Calculated properties

1. Na₂CrO₄ (sodium chromium oxide) [I4̄2m, No. 121], neutral V_{Cr}, calculated in a cell of 28 atoms: LDA cell spin magnetic moment 6 μ_B, highest spin magnetic moment among all atomic sites 0.915 μ_B
2. AsInS₃, Ti_{As} in a sheet, substitution level 1/4: r2SCAN cell spin magnetic moment 1 μ_B, highest spin magnetic moment among all atomic sites 0.766 μ_B
3. BaSiO3 [P212121], V substituting for Si, 1 in 8: PBEsol cell spin magnetic moment 1 μ_B, highest spin magnetic moment among all atomic sites 0.724 μ_B
4. ordered ZnSn₀.₅Si₀.₅N₂ [I4̄, No. 82], Bi_{Sn}, substitution level 1/5: BLYP cell spin magnetic moment 0.925 μ_B, highest spin magnetic moment among all atomic sites 0.140 μ_B
5. Ni3Sn-type InNi₃, Pt_{In}, substitution level 1/6: PBEsol (remark: doubtful) cell spin magnetic moment 3.255 μ_B
6. Mg2Cd2Se3Te [C2], Cu substituting for Cd, 8.33% Cu: r2SCAN cell spin magnetic moment 1 μ_B, highest spin magnetic moment among all atomic sites 0.346 μ_B
7. layered hexagonal MgMoN₂, Sr_{Mo}, substitution level 1/8: HSE06 (remark: doubtful) cell spin magnetic moment 2.222 μ_B, highest spin magnetic moment among all atomic sites 0.407 μ_B
8. Cs2CaCd2O4 [C2/m], N substituting for O (6-fold site), 1 in 12: r2SCAN+D3(BJ) cell spin magnetic moment 1 μ_B, highest spin magnetic moment among all atomic sites 0.763 μ_B
9. cubic pyrochlore Ca₂Nb₂O₇, Ba_{Nb}, substitution level 1/8: LDA cell spin magnetic moment 3 μ_B, highest spin magnetic moment among all atomic sites 0.423 μ_B
10. Ca₂IrNiO₆ (calcium iridium nickel oxide) [C2/m, No. 12], Pd_{Ir}, substitution level 1/4: r2SCAN cell spin magnetic moment 15 μ_B, highest spin magnetic moment among all atomic sites 1.663 μ_B
11. SrLaCoH₆ (strontium lanthanum cobalt hydride) [F4̄3m, No. 216], neutral V_{La}, calculated in a cell of 36 atoms: HSEsol (remark: doubtful) cell spin magnetic moment 5 μ_B
12. hexagonal diamond Si [P6₃/mmc, No. 194], Au_{Si}, substitution level 1/48: LDA (remark: doubtful) cell spin magnetic moment 0.000 μ_B, highest spin magnetic moment among all atomic sites 0.000 μ_B
13. SbTe [P3̄m1, No. 164], Cr_{Sb} (site 3 of 3), substitution level 1/18: rVV10 cell spin magnetic moment 3 μ_B, highest spin magnetic moment among all atomic sites 3.359 μ_B
14. ordered Cs₁.₅Rb₀.₅HgSn [Pm, No. 6], neutral V_{Sn} (site 1 of 2), calculated in a cell of 32 atoms: PBEsol (remark: doubtful) cell spin magnetic moment 0.206 μ_B, highest spin magnetic moment among all atomic sites 0.006 μ_B
15. NaAgIn₂Te₄ (sodium silver indium telluride) [I4̄, No. 82], neutral Ag_{In} (site 2 of 2), calculated in a cell of 32 atoms: r2SCAN+D4 (remark: doubtful: the moment doesn't fit the electron count, so bands are partly filled on this k-mesh) cell spin magnetic moment 1.19 μ_B, highest spin magnetic moment among all atomic sites 0.119 μ_B
16. Sr2CaPbSe4 [P2/m], Al substituting for Pb, 1 in 4: r2SCAN cell spin magnetic moment 1 μ_B, highest spin magnetic moment among all atomic sites 0.436 μ_B
17. ClH₂Y [P6/mmm, No. 191], neutral V_{Cl}, calculated in a cell of 32 atoms: r2SCAN (remark: doubtful) cell spin magnetic moment 0.005 μ_B, highest spin magnetic moment among all atomic sites 0.000 μ_B
18. Al₆C₃N₂ [R3̄m, No. 166], Pb_{Al} (next to 3 C), substitution level 1/18: r2SCAN+rVV10 (remark: doubtful: the moment doesn't fit the electron count, so bands are partly filled on this k-mesh) cell spin magnetic moment 0.625 μ_B, highest spin magnetic moment among all atomic sites 0.012 μ_B
19. CsVF3 [Pm-3m], neutral Cs vacancy, 40-atom cell: r2SCAN+D3(BJ) (remark: doubtful) cell spin magnetic moment 0.000 μ_B, highest spin magnetic moment among all atomic sites 2.361 μ_B
20. CsCuBr₃ (cesium copper bromide) [C222₁, No. 20], neutral V_{Cu}, calculated in a cell of 40 atoms: r2SCAN (remark: doubtful) cell spin magnetic moment 3 μ_B
21. B₂BaGeO₆ [R3̄, No. 148], Al_{Ge}, substitution level 1/7: PBEsol cell spin magnetic moment 1 μ_B, highest spin magnetic moment among all atomic sites 0.070 μ_B
22. TiS₂ (titanium sulfide) [I4₁/amd, No. 141], Sr_{Ti}, substitution level 1/8: WC (remark: doubtful) cell spin magnetic moment 0.000 μ_B
23. NaSrRhF6 [P312], neutral Cu interstitial, 27-atom cell: r2SCAN cell spin magnetic moment 1 μ_B, highest spin magnetic moment among all atomic sites 0.476 μ_B
24. monoclinic Ga₂S₃, Hf_{Ga} (site 2 of 2), substitution level 1/12: PBEsol cell spin magnetic moment 0.926 μ_B, highest spin magnetic moment among all atomic sites 0.224 μ_B